Calculated properties

## K3Nb3O6(BO3)2 in P31m
HSE06 results
calculated min. direct gap: 3.97 eV

## HfCu in Pm-3m
r²SCAN results
formation energy from the elements: -0.11 eV per atom

## RbBC7 in P-6m2
r²SCAN results
ρ: 2.40 g/cc
decomposition energy ΔE_d (compound minus competing phases): -63 meV/atom
cohesive energy of the solid: 6.82 eV per atom

## LiPd2CuH in P4/mmm
r²SCAN results
minimum over directions of the r2SCAN phonon-limited resistivity ρ at room temperature: 7.66 μΩ-cm
resistivity ratio of the least conductive to the most conductive direction at the r2SCAN level: 2.2
ρ_ph(77 K) from Ziman's formula with r2SCAN: 0.86 μΩ-cm
temperature coefficient of resistivity (TCR) due to electron-phonon scattering at room temperature: 0.46 % per K
Drude relaxation time at room temperature (r2SCAN): 13.1 fs
r2SCAN plasma frequency: 5.56 eV

## YCuTe2 in P63mc
a calculation of effective masses (r2SCAN on HSE06+D3's structure, without spin-orbit coupling) results
effective hole mass m_h* along the direction of smallest mass: 0.28 m₀
effective hole mass m_h* along the direction of largest mass: 0.71 m₀
splitting between the top two valence bands at the VBM: 0.02 eV
smallest vertical gap to the next band up among states near the conduction band edge: 0.06 eV
minimum energy spacing between the highest and second-highest valence bands near the band edge: 0.00 eV
r2SCAN mean effective mass m* of the heavier carrier type: 0.55 m₀

## PrAg2Cd in Fm-3m
r²SCAN results
average volume per atom: 22.6 Å3/atom

## RbScF4 in P4/mmm
r2SCAN+rVV10 results
average volume per atom: 17.7 Å3/atom

## K2LiNbO4 in Amm2
r²SCAN results
ε(0): 17.1

## Ca3Sc2Ti3O12 in Ia-3d
r²SCAN results
remark: without LO-TO splitting
highest-frequency Γ mode without LO–TO splitting: 851 cm⁻¹

## K6Na(AsF6)7 in P-3
r2SCAN+rVV10 results
formation energy from the elements: -2.64 eV per atom

## Ti3TlC in Pm-3m
r²SCAN results
average volume per atom: 15.3 Å3/atom

## La3AlCl2 in P4/mmm
r2SCAN+rVV10 results
average volume per atom: 35.6 Å3/atom

## Sn2TaS2 in R3m
r2SCAN, for the best-conducting or the mean polarisation results
ħω_p of the lowest plasmon (most conductive polarisation or polarisation average): 4.84 eV

## zinc-blende GaP in F-43m, gap: HSE06, wavelength: 589, thickness: 500
an independent-particle absorption spectrum (r2SCAN, shifted to HSE06's gap) results
calculated blueshift of the optical absorption onset from the electronic band gap: 0.58 eV
n(589 nm): 3.24
birefringence at 589 nm: 0.000
lab value: refractive index = 3.31 (typical value)

## β-VO(PO4) in Pnma
r²SCAN results
formation energy from the elements: -2.43 eV per atom
lab value: VO(PO4) (phase not stated): formation enthalpy = -1658.5 kJ/mol, or -2.4556 eV/atom (298 K)

## CoPtBe2 in Fm-3m
PBEsol results
net magnetization: 0.00 Bohr magnetons per atom